Q: What does r2SCAN give for rhombohedral LuSc3Ru6Ni2 [R3m]?
A: The near-Fermi-level density of states (DOS, window half-width ≈ 0.4 eV) is 0.782 states/eV per atom.

Q: What does r2SCAN give for Ca4HfPtO8 [P2/m] (-4.5% biaxial strain in the (010) plane, other dimensions held)?
A: The calculated bandgap is 1.48 eV.

Task: estimate the r2SCAN result for orthorhombic Y3TaO7 [Cmcm] (-3% biaxial strain parallel to (010)).
Answer: directionally averaged hole effective mass (harmonic mean) 1.800 m_0, strain energy 27.03 meV/atom and avg. in-plane stress (+ = tension) -11.05 GPa

Task: estimate the PET-MAD-S 1.6 (machine-learned potential) result for tetragonal MgPd5Cd2 [I4/mmm].
Answer: cell volume per atom 16.1 Å3/atom

Q: What does SOGGA give for trigonal SrMg5P4 [P-3m1]?
A: The conduction-band effective mass is 0.44 m_0.

Q: What does PBEsol give for orthorhombic La4In5S13 [Pbam]?
A: The Debye temperature derived from elastic moduli is 258.5 K.

Q: What does RPA@r2SCAN give for tetragonal Ti4C5 [I4/m]?
A: The ΔHf is -0.04 eV per atom.

Task: estimate the PET-MAD-S 1.6 (machine-learned potential) result for orthorhombic ordered Mg0.5Zn0.5Se [Aem2].
Answer: ΔHf -1.16 eV per atom